First-principles data

At the MACE-MPA-0 (machine-learned potential) level, Zr3Mn3Co3Si2Ge (Imm2) shows a K0 of 159 GPa.
At the DFT-PBEsol level, K4Li4Se3S (I4mm) shows a K0 of 27 GPa.
At the DFT-PBEsol level, SrFeCoP2 (I-4m2, no. 119) shows a K0 of 103 GPa.
According to PET-OMAD-S+D3(BJ) (machine-learned potential), Pt2BrCl5I2 (Cm, no. 8) has a K0 of 36 GPa.
At the DFT-PBEsol level, Ba3As2Sb (P-62m) shows a K0 of 35 GPa.
At the SevenNet-l3i5+D3(BJ) (machine-learned potential) level, YScIn2N4 (P4mm, no. 99) shows a K0 of 182 GPa.
According to MACE-MPA-0 (machine-learned potential), Sr2AgMg (P4/mmm, no. 123) has a K0 of 22 GPa.
According to PET-MAD-S 1.6 (machine-learned potential), NbPdGe (P6_3mc, no. 186) has a K0 of 156 GPa.
At the DFT-PBEsol level, Sc4Ti2MgZnN2 (I4/mmm, no. 139) shows a K0 of 120 GPa.
According to DFT-PBEsol, Sr2Y3ScO8 (Pmn2_1, no. 31) has a K0 of 123 GPa.
At the DFT-HSE06 level, LuRhPtAu (Pmmm) shows a K0 of 169 GPa.
At the PET-MAD-S 1.6 (machine-learned potential) level, RbLa2TlSe4 (P-6m2) shows a K0 of 32 GPa.
According to PET-OMat-S (machine-learned potential), TiHfV2N4 (P3m1) has a K0 of 222 GPa.
At the PET-OMAD-S (machine-learned potential) level, Hg3STe2 (Imm2, no. 44) shows a K0 of 45 GPa.
According to PET-OMat-S (machine-learned potential), MnNbPt2 (P4/mmm, no. 123) has a K0 of 188 GPa.
At the DFT-PBEsol level, BaSrCa2Bi2O (I4mm, no. 107) shows a K0 of 41 GPa.